Simulation summary

Q: What does HSE06@PBE give for PbZnSnSe4 [I-4] (uniaxial [001] strain of -2%)?
A: The calculated smallest direct gap is 1.841 eV.

Task: estimate the DFT-LDA result for SnSe [P63/mmc] (remark: doubtful: it includes the strain energy of another functional's geometry).
Answer: heat of formation -0.34 eV atom⁻¹
Experimentally, SnSe (Pnma) has a formation enthalpy of -88.6 kJ/mol.